{"compound": "clean (11-20) surface of 4H-SiC", "system": "etch step SF6(g) → 4 F (each on 1 Si) + SF2 (on 1 C) (SF6 breaking its S-F bond), 1.07 nm² surface cell", "method": "rev-vdW-DF2//r²SCAN+rVV10", "remark": "not checked against measurements; a spin crossing wasn't calculated", "Ea from the adsorbed state [eV]": 0.06, "transition-state energy relative to the separated reactants [eV]": -0.17, "overall barrier (largest rise from any state to a later one) [eV]": 0.06}
{"compound": "α-cristobalite SiO₂(101) with a single-silanol density of 4.9 nm⁻²", "system": "reaction Sn-O-H* + SiH(NMe2)3 → Sn-O-SiH(NMe2)2* + HNMe2 (next cycle's ligand exchange; following O-H* + SnCl4 → O-SnCl3* + HCl and then O-SnCl3* + H2O → O-SnCl2(OH)* + HCl and then O-SnCl2(OH)* + H2O → O-SnCl(OH)2* + HCl and then O-SnCl(OH)2* + H2O → O-Sn(OH)3* + HCl; the grafted Sn is bonded to one O and one OH of the surface), 1.63 nm² supercell", "method": "r²SCAN+rVV10", "remark": "this method missed its lab check on barriers; a lower path may exist; the barrier may be largely the molecule's release from another site; the starting surface has a lower form", "activation energy Ea measured from the adsorbed state [eV]": 0.56, "transition-state energy relative to the separated reactants [eV]": -0.64, "activation barrier for the reverse reaction, starting from the adsorbed products [eV]": 1.46, "effective barrier with desorption included (largest climb from any state to a later one along the reaction path) [eV]": 0.74}
{"compound": "Si(110) surface with each topmost Si atom bonded to one H atom", "system": "etch step (*Si)(*SiH)2Si• + CF3I(g) → (*Si)(*SiH)2SiI + CF3(g) (the dangling bond taking I from CF3I), 1.25 nm² surface cell", "method": "rev-vdW-DF2//r²SCAN+rVV10", "remark": "r2SCAN+rVV10 missed its lab check on barriers; a barrierless path may exist; semilocal DFT tends to lower or remove radicals' barriers; the saddle may be that of another motion", "Ea (from the adsorbed state) [eV]": 0.02, "transition-state energy relative to the separated reactants [eV]": -0.26, "Ea,rev (from adsorbed products) [eV]": 0.40, "effective barrier (largest energy rise from an earlier to a later state along the pathway, including desorption) [eV]": 0.17}
{"compound": "β-Si3N4(0001) with 6.0 Si-H and 6.0 NH per nm²", "system": "etch step (*N)2(*NH)SiH + HCl(g) → (*N)(*NH)SiHCl + *NH (HCl breaking the Si-N back bond (to *N)), 1.50 nm² cell", "method": "HSE06-D3(BJ)//r²SCAN+rVV10", "remark": "r2SCAN+rVV10 missed its lab check on barriers", "Ea (from the adsorbed state) [eV]": 1.24, "transition-state energy relative to the separated reactants [eV]": 0.88, "Ea,rev [eV]": 0.10}
{"compound": "clean Ge(001)-(2×1) surface", "system": "reaction SiF4(g) → SiF3* + F* (dissociative adsorption; the two halves go to the two atoms of one dimer) at whichever two nearby dimer atoms give the lowest path (bare Ge and bare Ge), 2.56 nm² surface cell", "method": "RPBE//r²SCAN+rVV10", "remark": "r2SCAN+rVV10 missed its lab check on barriers", "Ea from the adsorbed state [eV]": 0.87, "transition-state energy relative to the separated reactants [eV]": 0.96, "Ea,rev [eV]": 0.94, "overall energy barrier (largest rise from any state to a later one) [eV]": 0.96}
{"compound": "amorphous Si₂N₂O terminated with 1.7 NH₂, 3.4 OH and 3.4 NH groups per nm²", "system": "etch step (*N)(*O)2Si(NH2) + HF(g) → (*O)2SiF(NH2) + *NH (HF breaking the Si-N back bond), site: Si, initial bonds: O 1.63 Å, O 1.64 Å, N 1.71 Å, N 1.72 Å, bond broken: 1.72 Å, cell area: 1.18 nm²", "method": "HSE06-D3(BJ)//r²SCAN+rVV10", "remark": "r2SCAN+rVV10 missed its lab check on barriers; a lower path may exist; its edge-sharing tetrahedra may be unusually reactive; one patch of a glass that a learned potential made; one site of one small amorphous model; the surface is metastable, as it has a lower form", "Ea (from the adsorbed state) [eV]": 1.49, "transition-state energy relative to the separated reactants [eV]": 0.57, "Ea,rev [eV]": 1.06}
{"compound": "otherwise clean InN(10-10)", "system": "reaction In(CH3)3(g) + NH2* → NH(In(CH3)2)* + CH4(g) (exchange with a surface group; the two bonds swap partners) at a surface In atom, a neighbouring N bears H, 1.61 nm² cell", "method": "r²SCAN+rVV10", "remark": "not checked against measurements; other bonds change too; the surface rearranged as it relaxed", "activation barrier from the start of the path [eV]": 1.67, "transition-state energy relative to the separated reactants [eV]": -0.70, "Ea,rev (from adsorbed products) [eV]": 1.43}
{"compound": "Si0.5Ge0.5(100)-(2×1), with one Cl on each dimer atom", "system": "etch step (*Si)2SiCl2 + HCl(g) → (*Si)SiCl3 + *SiH (HCl breaking the Si-Si back bond; once the site has reacted with 1 HCl), at the Si that starts bonded to Cl at 2.06, Cl at 2.07, Si at 2.36 and Si at 2.38 Å, whose 2.38 Å bond breaks, 1.22 nm² cell", "method": "HSE06-D3(BJ)//r²SCAN+rVV10", "remark": "r2SCAN+rVV10 missed its lab check on barriers; includes the strain of a crowded layer; one random arrangement of the alloy; other bonds change too", "Ea (from the adsorbed state) [eV]": 1.84, "transition-state energy relative to the separated reactants [eV]": 1.66, "Ea,rev [eV]": 0.77, "overall energy barrier (largest rise from any state to a later one) [eV]": 1.84}